Simulation summary

Task: estimate the CCSD(T)//ωB97X-D3(BJ) result for H⁻ formation from gas-phase InH by electron attachment with loss of atomic In (remark: not checked against measurements).
Answer: thermodynamic threshold energy at 0 K 1.74 eV

Task: estimate the HSE06 on r2SCAN geometries result for an In atom (bonded to 6 O; to 5 O without the defect; 3.84 Å from the defect) at an O vacancy (charge 0; the missing O was bonded to 4 In; nearest metals In at 1.7 Å, In at 1.9 Å, In at 2.1 Å, In at 2.6 Å and Zn at 3.2 Å) in amorphous InGaZnO_x (In/Ga/Zn molar ratio 5/1/3) (remark: such values missed their lab check, which had only other elements; a learned potential made the glass; it may ionize in a larger cell).
Answer: quadrupole coupling constant C_Q of ¹¹⁵In -170 MHz

Task: estimate the r2SCAN with half a core hole result for the mean spectrum of 8 random O atoms in reduced-density amorphous InGaZnO4 (ρ = 4.75 g cm⁻³) (defect-free, melt-quenched sample 4, broadened by 1 eV, energy scale aligned to the experimental peak of ZnO) (remark: such values missed their lab check; a learned potential made the glass).
Answer: onset energy of the oxygen K-edge NEXAFS spectrum at the 0.25 Mb level 531.65 eV, center of mass of the O K-edge XAS spectrum between 528 and 548 eV 538.86 eV, location of the 1st of 2 maxima in the O K-edge absorption cross-section 534.5 eV and energy of the 2nd of 2 maxima in the oxygen K-edge X-ray absorption spectrum 536.8 eV

Task: estimate the PBE0-D3(BJ)//ωB97X-D3(BJ) (ωB97X-V for some structures) result for the gas-phase silylation Ni(acac)2 + SiH4 → Ni(SiH3)(acac) + Hacac (Hacac: acetylacetone (enol), acac: acetylacetonate) (remark: not checked against measurements; the saddle lies below the separated products; a ground state's spin is unsure).
Answer: enthalpy of activation at 298 K (triplet pathway, from separated reactants) 124.5 kJ mol⁻¹

Q: What does ωB97M-V//ωB97X-D3(BJ) give for gaseous Ru(EtCp)Et(CO) (name: carbonyl(ethyl)(ethylcyclopentadienyl)ruthenium)?
A: The Ru 4d AO contribution to the ionized MO (vertical ionization) is 76 %, the C 2p AO contribution to the ionized MO (vertical ionization) is 15 % and the r_rms of the orbital vacated on vertical ionisation is 1.4 Å.

Q: What does scalar-relativistic LDA give for an isolated neutral Mn–Zn atom pair (lowest state found, impact parameter b = 0, vs. Ecm) (remark: not checked against measurements)?
A: The distance of closest approach at 1000 eV is 0.527 Å and the distance of closest approach at 3000 eV is 0.3735 Å.

Q: What does CCSD(T)//ωB97X-D3(BJ) give for gaseous [CuCl]2 (name: copper monochloride dimer)?
A: The VIE is 9.41 eV.

Q: What does r2SCAN+rVV10 give for a surface Si atom (bonded to 3 Si, and to O of the adsorbate; 0.4 Å below the adsorbate-free surface's top heavy atom) beside intact adsorbed Si(OEt)4 on bare Si(100) p(2×2) surface with tilted dimers (coverage 0.85 × 10¹⁴ cm⁻²) (remark: at best metastable, as a reacted form is lower)?
A: The min. Si-Si bond distance is 2.37 Å, the maximum Si–Si bond length is 2.41 Å and the Si(surface)-O(adsorbate) bond distance is 1.87 Å.

Task: estimate the r2SCAN+rVV10 result for one Kr atom in amorphous SiO2 (low density) (guest stationary in the most stable position of one cell, its centre 3.49 Å from the nearest atom of the empty glass, nearest guest–host pair Kr–O at 3.51 Å) (remark: the glass is a bond-switching model).
Answer: Bader effective charge of krypton 0.01 e, maximum displacement d_max of any glass atom 0.01 Å and E_strain (glass) 0.00 eV

Q: What does HSE06-D3(BJ)//r2SCAN+rVV10 give for the reaction O-[C6H15Si]* + HfCp(NMe2)3 → O-Hf(C5H5)(NMe2)2* + [C6H15Si]NMe2 (HfCp(NMe2)3 = (cyclopentadienyl)tris(dimethylamido)hafnium) at a full inhibitor layer of butyl(dimethylamino)dimethylsilane (bound by SiMe2(nBu)(NMe2) + H* → SiC6H15* + C2H7N; 2.5 per nm²), less one molecule per cell, on amorphous HfO2 with 6.7 OH per 100 Å² of surface (A = 1.19 nm² per cell) (remark: not checked against measurements; from a constrained structure, not a true saddle; one patch of a glass that a learned potential made)?
A: The apparent activation energy relative to the separated reactants is 2.79 eV and the ETS − EIS, with the adsorbed state as initial state (IS) is 3.82 eV.

Q: What does rev-vdW-DF2 give for an ordered monolayer of the carboxylic acid C12H22O2 (R-COOH → RCOO* + H*, R = undec-10-enyl, H* on a surface anion) on unmodified Cu2O (111) surface (3.23 × 10¹⁴ molecules/cm², 1 per cell) (remark: this kind of calculation missed its lab check; such tilts were far too large; a non-stoichiometric surface may be more stable; protons moved, so the layer isn't quite the equation's product; includes a rearrangement of the surface)?
A: The tilt angle of the tails relative to the surface normal is 52 deg.

Q: What does HSE06 on r2SCAN geometries give for an In atom (bonded to 5 O and 1 H; to 5 O without the defect; 1.91 Å from the defect) at interstitial H (charge -1; as H on metal; nearest metals Ga at 1.6 Å, In at 1.9 Å, Ga at 2.7 Å, Zn at 3.1 Å and Ga at 3.2 Å) in amorphous InGaZnO_x (In/Ga/Zn molar ratio 2/2/1) (remark: such values missed their lab check, which had only other elements; a learned potential made the glass; usually not the lowest form at this charge)?
A: The quadrupole coupling constant C_Q of ¹¹⁵In is -171 MHz.

Task: estimate the PBEsol on rescaled r2SCAN geometries result for Al3Ti (I4/mmm) (D022 structure) (remark: not checked against measurements).
Answer: bulk Sharvin conductance per unit area in the [100] direction at 300 K 0.550 ×10¹⁵ S/m²

Q: What does optB88-vdW//PBE0-D3(BJ) give for the gas-phase reaction SiH3OCH(CH3)2 → CH3CHCH2 + SiH3OH (remark: the same calculation in ωB97M-V missed its lab check on main-group barriers)?
A: The single-step activation enthalpy at 298 K is 213.7 kJ mol⁻¹.

Q: What does rev-vdW-DF2 give for the fragmentation of the adsorbed aluminum amidinate Al(Me-amd)(C2H5) into Al(Me-amd)* + C2H5* on Al3Sc(111) terminated by a layer of aluminum and scandium atoms (Me-amd: N,N'-dimethylacetamidinate) (remark: this method puts whole depositions too far uphill)?
A: The ΔE_rxn (species adsorbed separately) is 0.34 eV.

Task: estimate the r2SCAN with spin–orbit coupling result for Cs4Au7Sn2 (R-3m) (r2SCAN structure).
Answer: ρλ along the a axis at constant λ 70.0 ×10⁻¹⁶ Ω m², ρλ along the c axis at constant λ 36.0 ×10⁻¹⁶ Ω m² and ρ·λ (constant-MFP model, with ρ taken as 3/Tr σ) 53.2 ×10⁻¹⁶ Ω m²